Relaxed structures from a DFT study of Fe on Ga's site at the Ga core of the 30° Shockley partial in GaSb (F-43m)

They can include metastable forms and reference structures, such as a clean host or a free molecule. Learned potentials proposed many of the starting structures, and made any amorphous part.

The defect in the dipole's cell (FeGa287Sb288, net moment 3 μB), relaxed in r2SCAN:
576
Lattice="23.1983 -21.2788 1.0439 21.9976 21.2788 -0.9209 0 0 17.3492" pbc="T T T"
Sb 13.516 10.19 -0.398
Ga 16.04 11.068 -0.257
Ga 31.075 11.062 -0.31
Sb 18.604 6.641 -0.202
Sb 26.13 6.621 -0.165
Ga 21.116 7.514 -0.167
Ga 28.625 7.5 -0.22
Sb 21.085 10.169 -0.182
Sb 28.592 10.153 -0.226
Ga 23.592 11.047 -0.174
Sb 16.063 13.734 -0.241
Ga 18.586 14.605 -0.15
Ga 26.092 14.587 -0.165
Ga 18.672 3.987 -0.129
Ga 26.204 3.967 -0.106
Sb 23.592 13.704 -0.136
Sb 26.121 17.244 -0.084
Sb 18.657 17.264 -0.052
Ga 23.83 0.429 0.049
Ga 21.177 18.153 -0.029
Sb 14.019 -0.481 0.149
Ga 16.462 0.451 0.057
Ga 14.037 -3.145 0.305
Ga 29.065 -3.103 0.254
Sb 34.249 -3.857 0.377
Ga 11.61 -6.829 0.504
Ga 34.187 -6.532 0.505
Sb 11.628 -4.215 0.51
Sb 9.079 -7.584 0.642
Ga 6.608 -3.131 0.774
Fe 36.723 -3.008 0.904
Sb 6.651 -0.452 0.936
Ga 4.215 0.481 1.048
Sb 44.596 -0.459 1.187
Ga 42.117 0.442 1.255
Sb 4.569 3.123 1.307
Ga 7.124 3.993 1.375
Sb 36.967 -0.45 1.518
Sb 7.182 6.655 1.476
Ga 37.317 4.054 1.635
Sb 37.357 6.694 1.67
Ga 9.719 7.51 1.687
Ga 12.258 11.126 1.738
Sb 12.36 3.047 1.829
Sb 34.838 3.208 1.833
Ga 32.362 7.559 1.804
Sb 32.342 10.199 1.83
Ga 14.866 3.98 1.945
Sb 14.811 6.641 1.856
Sb 29.888 6.63 1.938
Sb 17.309 10.185 1.924
Sb 10.368 -0.674 2.006
Ga 29.952 3.973 2.006
Sb 22.374 6.625 2.011
Ga 17.328 7.524 1.95
Ga 24.877 7.503 2.004
Sb 24.842 10.157 1.991
Ga 27.341 11.035 1.951
Ga 19.826 11.058 1.983
Sb 19.839 13.717 2.02
Sb 27.331 13.687 1.984
Ga 22.349 14.598 2.044
Sb 32.542 -0.438 2.133
Sb 19.942 3.093 2.063
Sb 27.466 3.083 2.065
Ga 22.445 3.971 2.075
Sb 22.403 17.256 2.135
Ga 24.909 18.151 2.113
Sb 25.133 -0.457 2.208
Ga 20.097 0.443 2.24
Ga 27.628 0.428 2.164
Sb 17.61 -0.449 2.287
Ga 12.736 0.439 2.262
Sb 20.265 -18.168 2.392
Ga 22.767 -17.266 2.354
Sb 22.835 -14.61 2.434
Ga 25.346 -13.724 2.442
Ga 22.831 -6.642 2.438
Sb 22.769 -3.988 2.368
Ga 17.754 -3.103 2.395
Ga 25.273 -3.109 2.369
Ga 17.85 -13.709 2.502
Sb 17.855 -11.059 2.526
Sb 25.37 -11.066 2.472
Ga 20.353 -10.177 2.476
Ga 27.885 -10.185 2.515
Sb 20.329 -7.524 2.456
Sb 27.879 -7.527 2.487
Ga 15.315 -6.663 2.538
Sb 15.273 -4.008 2.483
Sb 30.358 -3.978 2.464
Ga 32.88 -3.068 2.479
Ga 30.395 -6.637 2.561
Ga 10.337 -3.264 2.616
Sb 32.946 -11.087 2.676
Ga 12.85 -10.225 2.666
Sb 12.835 -7.581 2.696
Sb 35.476 -7.469 2.706
Ga 34.835 0.697 2.693
Ga 7.825 -6.716 2.828
Ga 38.001 -6.577 2.937
Sb 7.842 -4.072 2.888
Sb 38.069 -3.892 2.999
Ga 8.112 0.454 2.995
Ga 40.615 -3.124 3.182
Sb 3.052 -0.459 3.222
Ga 0.579 0.456 3.289
Sb 40.894 -0.465 3.419
Sb 8.434 3.071 3.529
Ga 38.435 0.438 3.554
Sb 38.547 3.116 3.761
Ga 11 3.89 3.921
Sb 10.996 6.582 3.888
Ga 36.112 7.556 3.857
Sb 13.515 10.195 3.935
Ga 33.629 4.16 3.994
Sb 33.592 6.77 3.985
Ga 13.515 7.513 3.996
Ga 31.094 11.051 4.024
Sb 18.598 6.634 4.134
Ga 28.636 7.513 4.112
Sb 28.598 10.165 4.109
Ga 16.033 11.089 4.069
Sb 16.049 13.766 4.086
Sb 16.151 3.092 4.157
Sb 31.211 3.084 4.16
Ga 18.665 3.976 4.211
Ga 26.207 3.966 4.228
Sb 26.142 6.622 4.169
Ga 21.11 7.51 4.171
Sb 21.086 10.168 4.153
Ga 23.594 11.049 4.163
Sb 23.604 13.707 4.199
Ga 18.581 14.607 4.19
Ga 26.108 14.594 4.171
Sb 26.158 17.254 4.249
Ga 31.285 0.401 4.306
Sb 23.715 3.085 4.253
Sb 18.653 17.264 4.304
Ga 21.168 18.155 4.322
Sb 21.395 -0.451 4.393
Sb 28.811 -0.46 4.388
Ga 16.293 0.447 4.426
Ga 23.882 0.434 4.369
Sb 24.001 -18.159 4.516
Ga 26.522 -17.259 4.528
Ga 21.51 -3.104 4.527
Sb 13.792 -0.476 4.544
Ga 19.033 -17.264 4.581
Sb 26.598 -14.603 4.615
Ga 21.589 -13.721 4.612
Sb 21.602 -11.064 4.642
Ga 24.108 -10.182 4.637
Sb 24.09 -7.526 4.617
Ga 26.601 -6.65 4.64
Ga 19.077 -6.646 4.627
Sb 19.018 -3.992 4.561
Sb 26.546 -3.996 4.561
Ga 14.01 -3.126 4.646
Ga 29.056 -3.105 4.596
Sb 19.09 -14.607 4.653
Ga 29.122 -13.721 4.678
Sb 29.16 -11.057 4.698
Ga 16.606 -10.184 4.706
Sb 16.583 -7.534 4.692
Sb 34.265 -3.866 4.738
Sb 14.12 -11.088 4.802
Ga 31.686 -10.17 4.817
Sb 31.704 -7.494 4.756
Ga 11.547 -6.654 4.85
Ga 34.227 -6.55 4.847
Sb 11.523 -3.983 4.863
Sb 9.073 -7.578 4.979
Ga 6.669 -3.144 5.105
Ga 36.85 -3.077 5.217
Sb 6.918 -0.477 5.212
Ga 34.896 0.701 5.205
Ga 4.418 0.454 5.339
Sb 44.517 -0.456 5.56
Ga 42.04 0.454 5.646
Sb 4.596 3.112 5.634
Sb 37.183 -0.458 5.721
Ga 7.138 3.984 5.693
Sb 7.193 6.648 5.801
Ga 37.342 4.069 5.942
Sb 37.366 6.704 6.007
Ga 9.725 7.506 6.017
Sb 34.874 3.203 6.093
Ga 12.257 11.109 6.079
Sb 12.321 3.028 6.186
Sb 14.797 6.625 6.197
Ga 32.355 7.568 6.188
Sb 17.303 10.183 6.249
Sb 32.34 10.206 6.189
Ga 14.847 3.957 6.289
Ga 29.942 3.979 6.306
Sb 22.377 6.625 6.345
Sb 29.881 6.635 6.278
Ga 17.317 7.518 6.282
Ga 24.879 7.501 6.336
Sb 24.842 10.154 6.327
Ga 27.34 11.03 6.29
Ga 19.824 11.05 6.317
Sb 27.327 13.681 6.328
Sb 32.741 -0.383 6.417
Sb 19.948 3.092 6.397
Sb 27.458 3.084 6.405
Ga 22.449 3.971 6.41
Sb 19.842 13.709 6.352
Ga 22.354 14.595 6.374
Ga 24.922 18.157 6.438
Ga 20.124 0.442 6.534
Ga 27.579 0.43 6.547
Sb 22.417 17.253 6.465
Sb 17.644 -0.454 6.556
Sb 25.098 -0.459 6.574
Sb 20.254 -18.16 6.739
Ga 22.761 -17.262 6.698
Sb 22.767 -3.989 6.71
Ga 17.756 -3.108 6.718
Ga 25.27 -3.11 6.709
Sb 22.832 -14.606 6.775
Ga 17.858 -13.703 6.836
Ga 25.342 -13.714 6.782
Sb 25.373 -11.057 6.81
Ga 20.355 -10.175 6.817
Sb 20.327 -7.522 6.801
Sb 27.89 -7.515 6.823
Ga 22.829 -6.643 6.78
Sb 15.275 -4.013 6.802
Sb 30.383 -3.957 6.797
Ga 32.905 -3.023 6.829
Ga 12.568 0.423 6.763
Sb 17.857 -11.054 6.867
Ga 27.89 -10.176 6.855
Ga 15.32 -6.667 6.863
Ga 30.411 -6.622 6.897
Sb 32.945 -11.093 7.013
Ga 12.849 -10.227 6.969
Sb 12.838 -7.586 6.962
Sb 35.473 -7.491 7.064
Ga 10.307 -3.26 7.142
Ga 7.82 -6.727 7.173
Ga 38.003 -6.64 7.313
Sb 7.818 -4.087 7.262
Sb 38.049 -3.976 7.437
Ga 40.592 -3.113 7.521
Sb 3.11 -0.452 7.483
Ga 7.939 0.479 7.501
Ga 0.634 0.458 7.571
Sb 10.291 -0.668 7.753
Sb 40.77 -0.449 7.806
Sb 8.394 3.091 7.886
Ga 38.281 0.482 7.969
Sb 38.513 3.142 8.105
Sb 10.985 6.585 8.23
Ga 36.108 7.565 8.195
Ga 10.977 3.899 8.27
Ga 33.641 4.008 8.312
Sb 33.625 6.664 8.315
Ga 13.509 7.507 8.336
Sb 13.516 10.185 8.276
Sb 28.592 10.152 8.449
Ga 16.042 11.057 8.413
Ga 31.076 11.061 8.365
Sb 16.069 13.722 8.437
Sb 16.169 3.09 8.492
Sb 31.176 3.115 8.488
Ga 18.672 3.986 8.542
Sb 18.604 6.641 8.465
Sb 26.13 6.621 8.509
Ga 21.115 7.512 8.506
Ga 28.626 7.5 8.454
Sb 21.085 10.168 8.49
Ga 23.592 11.046 8.499
Sb 23.593 13.703 8.537
Ga 18.592 14.597 8.523
Ga 26.093 14.587 8.509
Ga 31.406 0.471 8.56
Sb 23.709 3.083 8.593
Ga 26.203 3.968 8.567
Sb 26.122 17.243 8.593
Sb 18.659 17.256 8.625
Sb 21.339 -0.45 8.744
Sb 28.912 -0.449 8.688
Ga 23.829 0.43 8.722
Ga 16.462 0.451 8.731
Ga 21.181 18.153 8.65
Sb 24.013 -18.16 8.846
Sb 14.019 -0.482 8.823
Ga 19.019 -17.267 8.927
Ga 26.534 -17.262 8.854
Sb 26.603 -14.606 8.943
Sb 19.001 -3.988 8.9
Sb 26.557 -3.987 8.895
Ga 21.495 -3.103 8.863
Ga 29.071 -3.1 8.929
Sb 19.081 -14.609 8.994
Ga 21.583 -13.723 8.953
Ga 29.129 -13.733 9.009
Sb 21.605 -11.065 8.98
Sb 29.16 -11.066 9.034
Ga 16.594 -10.186 9.045
Ga 24.111 -10.18 8.976
Sb 16.567 -7.534 9.034
Sb 24.098 -7.524 8.953
Ga 19.061 -6.643 8.966
Ga 26.609 -6.643 8.976
Ga 14.037 -3.145 8.98
Sb 14.096 -11.065 9.141
Sb 31.694 -7.5 9.099
Sb 34.227 -3.876 9.099
Ga 31.683 -10.178 9.155
Ga 11.61 -6.83 9.18
Ga 34.214 -6.562 9.198
Sb 11.629 -4.216 9.185
Sb 9.079 -7.585 9.317
Ga 6.61 -3.132 9.45
Ga 36.773 -3.041 9.602
Sb 6.651 -0.454 9.611
Ga 4.215 0.481 9.725
Sb 44.597 -0.459 9.862
Ga 42.12 0.444 9.933
Sb 4.567 3.121 9.983
Ga 7.123 3.99 10.05
Sb 36.941 -0.4 10.108
Sb 7.18 6.651 10.152
Ga 37.316 4.049 10.314
Sb 37.355 6.689 10.346
Ga 9.717 7.503 10.362
Ga 12.256 11.1 10.419
Sb 12.36 3.045 10.504
Sb 34.833 3.208 10.511
Sb 14.811 6.638 10.531
Ga 32.361 7.561 10.482
Sb 32.342 10.2 10.507
Ga 14.866 3.978 10.62
Sb 29.887 6.631 10.614
Ga 17.33 7.516 10.621
Sb 17.312 10.173 10.594
Ga 27.341 11.035 10.625
Sb 10.368 -0.675 10.681
Sb 19.941 3.094 10.737
Sb 27.463 3.085 10.74
Ga 22.444 3.971 10.749
Ga 29.948 3.975 10.682
Sb 22.373 6.625 10.685
Ga 24.876 7.503 10.678
Sb 24.842 10.157 10.666
Ga 19.827 11.053 10.656
Sb 19.841 13.712 10.696
Sb 27.331 13.687 10.659
Ga 22.351 14.595 10.717
Sb 32.521 -0.441 10.81
Ga 27.621 0.431 10.84
Sb 22.401 17.253 10.813
Ga 24.907 18.15 10.789
Sb 25.129 -0.456 10.882
Ga 12.736 0.438 10.936
Ga 20.097 0.444 10.914
Ga 22.766 -17.267 11.03
Sb 22.766 -3.988 11.039
Ga 25.268 -3.109 11.04
Sb 17.609 -0.448 10.961
Sb 20.263 -18.169 11.069
Sb 22.834 -14.612 11.109
Ga 25.345 -13.725 11.117
Sb 25.369 -11.067 11.147
Ga 20.351 -10.178 11.15
Sb 20.328 -7.525 11.13
Ga 22.829 -6.642 11.111
Sb 30.352 -3.981 11.143
Ga 17.754 -3.103 11.069
Ga 17.848 -13.711 11.178
Sb 17.853 -11.061 11.201
Ga 27.885 -10.187 11.19
Sb 27.877 -7.528 11.161
Ga 15.314 -6.663 11.214
Ga 30.394 -6.64 11.242
Sb 15.273 -4.008 11.158
Ga 32.866 -3.06 11.202
Ga 12.85 -10.225 11.344
Ga 10.338 -3.264 11.291
Sb 32.942 -11.096 11.354
Sb 12.836 -7.582 11.373
Sb 35.475 -7.5 11.404
Ga 34.812 0.694 11.355
Ga 7.826 -6.717 11.503
Ga 38.01 -6.656 11.64
Sb 7.843 -4.073 11.563
Sb 38.059 -3.995 11.749
Ga 8.112 0.453 11.67
Ga 40.607 -3.135 11.848
Sb 3.05 -0.46 11.897
Ga 0.575 0.453 11.968
Sb 40.888 -0.479 12.087
Ga 38.419 0.378 12.216
Sb 8.433 3.068 12.204
Sb 38.538 3.074 12.426
Ga 36.112 7.549 12.535
Ga 10.999 3.886 12.596
Sb 10.995 6.576 12.564
Sb 13.515 10.182 12.617
Ga 33.626 4.159 12.669
Sb 33.591 6.768 12.663
Ga 13.514 7.504 12.673
Ga 16.041 11.054 12.749
Ga 31.093 11.052 12.7
Sb 16.151 3.092 12.833
Sb 31.207 3.084 12.835
Sb 18.597 6.633 12.811
Sb 26.141 6.623 12.844
Ga 21.11 7.51 12.846
Ga 28.635 7.514 12.788
Sb 21.086 10.167 12.829
Sb 28.597 10.166 12.784
Ga 23.593 11.049 12.838
Sb 16.063 13.713 12.773
Ga 26.107 14.593 12.845
Sb 23.713 3.086 12.928
Ga 18.666 3.977 12.887
Ga 26.206 3.967 12.904
Sb 23.603 13.707 12.874
Ga 18.581 14.595 12.866
Sb 26.158 17.253 12.924
Ga 23.881 0.434 13.045
Ga 31.276 0.401 12.989
Sb 18.631 17.252 12.981
Ga 21.151 18.147 12.996
Sb 28.803 -0.46 13.062
Sb 21.393 -0.45 13.068
Ga 16.293 0.447 13.101
Sb 23.997 -18.163 13.193
Ga 26.519 -17.262 13.204
Sb 19.018 -3.992 13.235
Sb 26.532 -3.999 13.23
Ga 21.509 -3.103 13.2
Sb 13.792 -0.476 13.219
Ga 19.018 -17.279 13.257
Sb 19.083 -14.62 13.327
Sb 26.595 -14.606 13.29
Ga 21.582 -13.727 13.287
Sb 21.598 -11.07 13.316
Ga 24.104 -10.186 13.311
Sb 24.085 -7.53 13.29
Ga 26.595 -6.654 13.314
Ga 19.076 -6.646 13.301
Ga 14.01 -3.126 13.321
Ga 29.036 -3.107 13.268
Ga 29.119 -13.725 13.353
Sb 29.156 -11.061 13.373
Ga 16.605 -10.185 13.381
Sb 16.583 -7.535 13.367
Sb 31.697 -7.502 13.435
Sb 34.241 -3.88 13.441
Sb 14.121 -11.094 13.479
Ga 31.681 -10.177 13.494
Ga 11.547 -6.654 13.525
Ga 34.219 -6.564 13.537
Sb 11.524 -3.982 13.538
Sb 9.072 -7.578 13.655
Ga 6.67 -3.144 13.779
Ga 36.824 -3.113 13.946
Sb 6.917 -0.477 13.887
Ga 34.895 0.673 13.871
Ga 4.416 0.452 14.014
Sb 44.507 -0.462 14.235
Ga 42.025 0.439 14.325
Sb 4.595 3.11 14.308
Sb 37.181 -0.487 14.404
Ga 7.137 3.982 14.368
Sb 7.191 6.645 14.476
Ga 37.34 4.039 14.61
Sb 37.366 6.682 14.682
Ga 9.723 7.503 14.692
Sb 34.87 3.18 14.76
Ga 12.253 11.108 14.755
Sb 12.321 3.028 14.861
Sb 14.798 6.624 14.875
Ga 32.355 7.568 14.864
Sb 17.306 10.175 14.935
Sb 32.34 10.206 14.864
Ga 14.847 3.956 14.966
Ga 29.941 3.98 14.982
Sb 22.376 6.625 15.021
Sb 29.881 6.635 14.952
Ga 17.319 7.513 14.963
Ga 24.878 7.502 15.011
Sb 24.841 10.155 15.002
Ga 27.339 11.031 14.965
Ga 19.824 11.05 14.994
Sb 19.842 13.709 15.031
Sb 27.326 13.681 15.003
Ga 22.353 14.594 15.05
Sb 32.734 -0.406 15.085
Sb 19.948 3.093 15.074
Sb 27.457 3.084 15.08
Ga 22.449 3.971 15.086
Sb 22.413 17.252 15.136
Ga 24.918 18.156 15.11
Sb 17.644 -0.454 15.232
Sb 25.098 -0.459 15.25
Ga 20.124 0.443 15.21
Ga 27.579 0.429 15.226
Sb 20.244 -18.173 15.414
Ga 22.751 -17.269 15.373
Sb 22.826 -14.612 15.449
Sb 22.764 -3.99 15.385
Ga 17.757 -3.108 15.393
Ga 25.267 -3.111 15.385
Ga 12.568 0.423 15.438
Ga 17.854 -13.712 15.51
Ga 25.336 -13.72 15.457
Sb 17.855 -11.061 15.541
Sb 25.367 -11.063 15.484
Ga 20.352 -10.179 15.491
Ga 27.883 -10.182 15.53
Sb 20.326 -7.525 15.475
Sb 27.88 -7.522 15.496
Ga 15.321 -6.667 15.538
Ga 22.827 -6.645 15.454
Sb 15.276 -4.012 15.477
Sb 30.351 -3.966 15.459
Ga 32.864 -3.051 15.533
Ga 12.849 -10.228 15.643
Sb 12.839 -7.586 15.636
Ga 30.396 -6.628 15.571
Sb 32.942 -11.098 15.689
Sb 35.474 -7.496 15.746
Ga 7.819 -6.726 15.848
Ga 10.307 -3.26 15.816
Sb 7.818 -4.087 15.937
Ga 38.011 -6.64 15.964
Sb 37.999 -4.001 16.175
Ga 40.544 -3.142 16.197
Sb 3.107 -0.452 16.157
Ga 0.629 0.454 16.243
Ga 7.939 0.48 16.175
Sb 10.291 -0.667 16.428
Sb 40.759 -0.469 16.486
Sb 8.394 3.092 16.561
Ga 38.264 0.439 16.683
Sb 38.505 3.118 16.785
Ga 10.977 3.9 16.945
Sb 10.985 6.587 16.905
Ga 36.11 7.559 16.865
Ga 33.644 3.999 16.981
Sb 33.627 6.658 16.987
Ga 13.509 7.511 17.012
Ga 31.419 0.469 17.235
Sb 16.17 3.09 17.168
Sb 31.177 3.112 17.16
Sb 23.709 3.082 17.269
Sb 21.339 -0.451 17.419
Sb 28.92 -0.451 17.363
Sb 24.011 -18.163 17.519
Ga 26.531 -17.264 17.528
Ga 21.497 -3.104 17.54
Ga 19.008 -17.278 17.603
Sb 26.6 -14.608 17.617
Ga 21.579 -13.728 17.627
Sb 24.095 -7.526 17.628
Ga 19.062 -6.644 17.641
Sb 19.003 -3.989 17.575
Sb 26.552 -3.988 17.571
Sb 19.077 -14.617 17.669
Ga 29.125 -13.736 17.683
Sb 21.602 -11.069 17.654
Sb 29.155 -11.07 17.707
Ga 16.594 -10.188 17.718
Ga 24.108 -10.183 17.651
Sb 16.567 -7.535 17.708
Ga 26.607 -6.645 17.651
Sb 14.097 -11.069 17.813
Ga 31.677 -10.181 17.828
Sb 31.685 -7.507 17.767
